Q: What does vdW-DF give for HfTa2N (P4/nmm)?
A: The formation energy per atom is -0.91 eV per atom.

Task: estimate the PBEsol+D3(BJ) result for MgZn3SeTe3 (R3m) (remark: doubtful: it includes the strain energy of another functional's geometry).
Answer: formation energy per atom -0.50 eV per atom

Task: estimate the r2SCAN result for Ba3NbSn2O9 (P-3m1).
Answer: formation energy per atom -2.63 eV per atom

Task: estimate the r2SCAN result for Zr2Cu3Ga (R-3m).
Answer: formation energy per atom -0.30 eV per atom

Task: estimate the PBEsol result for Ca2SrBr6 (P-62m).
Answer: formation energy per atom -2.16 eV per atom

Q: What does PBEsol give for KNaCu2Se2 (P-3m1)?
A: The formation energy per atom is -0.63 eV per atom.

Q: What does vdW-DF-C09 give for Ba2RuRhGe2 (P-4m2)?
A: The formation energy per atom is -0.61 eV per atom.

Task: estimate the PBEsol result for SrNiGe2 (R-3m).
Answer: formation energy per atom -0.56 eV per atom

Task: estimate the MS0 result for NaLuTe2 (R-3m).
Answer: formation energy per atom -1.33 eV per atom

Q: What does PBEsol give for Sn2Hg2ZnS5 (I-4m2)?
A: The formation energy per atom is -0.28 eV per atom.

Task: estimate the r²SCAN+D3(BJ) result for H5NI2 (Imm2).
Answer: formation energy per atom -0.45 eV per atom

Q: What does PET-OMat-S (machine-learned potential) give for SrAg2S2 (I4_1/amd)?
A: The formation energy per atom is -0.92 eV per atom.

Task: estimate the r2SCAN result for Cd2Zn4Se4STe (P1).
Answer: formation energy per atom -0.78 eV per atom

Task: estimate the PBEsol result for MoRu2Cu (P4/mmm).
Answer: formation energy per atom 0.16 eV per atom

Q: What does PBEsol give for Hf2Au3 (P4/nmm)?
A: The formation energy per atom is -0.61 eV per atom.

Task: estimate the MS1 result for CaBi2TiO6 (R3).
Answer: formation energy per atom -2.18 eV per atom

Q: What does rSCAN give for TiBiS2 (P-6m2)?
A: The formation energy per atom is -1.08 eV per atom.

Task: estimate the PBEsol result for Ti2GeSi (Amm2).
Answer: formation energy per atom -0.44 eV per atom

Measurements on AlN (P63mc) find a formation enthalpy of -76.1 kcal/mol (298 K, dissociation pressure).
Task: estimate the PBEsol result for aluminum nitride (P4_2/mnm).
Answer: formation energy per atom -1.48 eV per atom

Q: What does r2SCAN give for Hf2WB2 (P4/mbm)?
A: The formation energy per atom is -0.61 eV per atom.

Task: estimate the HSE06 result for Sb3Ga2N4As (R3m).
Answer: formation energy per atom 0.39 eV per atom

Q: What does rev-vdW-DF2 give for MgYAu2Ga2 (P-3m1)?
A: The formation energy per atom is -0.65 eV per atom.

Q: What does SevenNet-l3i5+D3(BJ) (machine-learned potential) give for Ca2Zn4S2TeSe3 (C2)?
A: The formation energy per atom is -0.99 eV per atom.

Task: estimate the r²SCAN+SOC result for HgZn3S2Te2 (R3m) (remark: doubtful: it includes the strain energy of another functional's geometry).
Answer: formation energy per atom -0.57 eV per atom